| formula | system | method | remark | stable defect charge at EF − EV = 0, with EV that of a-InGaZnO₄ [e] | stable defect charge for the Fermi level at the bottom of the conduction band of amorphous InGaZnO₄ [e] |
|---|---|---|---|---|---|
| an O vacancy near the interface of amorphous SiO2 on amorphous InGaZnO4 (model 2) | 1.7 Å into the amorphous SiO2 from interface 1 | HSE06 hybrid DFT | one site in one model; shallow levels aren't counted; includes a wider rearrangement of the stack | 2 | 0.00 |
| V_O–H complex near the a-Al₂O₃/a-InGaZnO₄ interface | 0.2 Å deep in a-InGaZnO₄, measured from interface 1 | TASK | one site in one model; shallow levels aren't counted; the passivant doesn't stay bonded at the defect; its depth differs with its charge | 3 | 1 |